Simulation summary

Compound	Symmetry	System	Functional	Remark	Calculated largest energy gap near the Fermi level [eV]	Calculated ε(lowest unoccupied) − ε(highest occupied) [eV]	Total magnetization of the cell [Bohr magnetons]	Highest spin moment of any atom [Bohr magnetons]
LaScTl2Se4 (lanthanum scandium thallium selenide)	P2/m, No. 10	Cd-on-Tl substitution (site 2 of 2), 1 in 8	r2SCAN0	doubtful: a hybrid seldom loses a moment, so this one has probably kept a false state from its start	1.329	0.000	0.000	0.000